Calculated properties

With LAK, we obtain for Au1 In1 Sn2 (space group I4̄m2) (at the lattice parameters of AuAg₂In) (remark: doubtful) a mean Fermi speed of 13.06 10⁵ m/s.
With r2SCAN meta-GGA, we obtain for Ir1 Ru1 (space group Pmmn) (remark: doubtful) a mean Fermi speed of 6.057 10⁵ m/s.